Crystal  Method  Remark  Adsorption energy of the last-adsorbed oxygen atoms [eV]  Mean adsorption energy of oxygen [eV]
surface oxygen on a monolayer Mo film on W(110) after 1.38 × 10⁻⁶ Torr·s of O2 at 300 K  BEEF-vdW (VASP, hop ceiling: 0.1, runs: 64)  -  -3.84  -4.00
niobium (110) surface with adsorbed O from an O2 exposure of 300 × 10⁻⁶ Torr·s at 600 K  BEEF-vdW (VASP)  -  -3.38  -4.11
surface oxygen on a monolayer Pt film on Ir(111) after 3 × 10⁻⁶ Torr·s of O2 at 350 K  r2SCAN (VASP)  -  -0.73  -0.66
titanium (0001) surface with adsorbed O from an O2 exposure of 100 × 10⁻⁶ Torr·s at 350 K  PET-MAD (a learned potential)  -  -6.80  -7.11
nickel (111) surface with adsorbed O from an O2 exposure of 30 × 10⁻⁶ Torr·s at 400 K  the mean of r2SCAN and BEEF-vdW  a bulk oxide is more stable  -1.17  -2.02
vanadium (110) surface with adsorbed O from an O2 exposure of 300 × 10⁻⁶ Torr·s at 250 K  r2SCAN (VASP)  -  -2.68  -4.56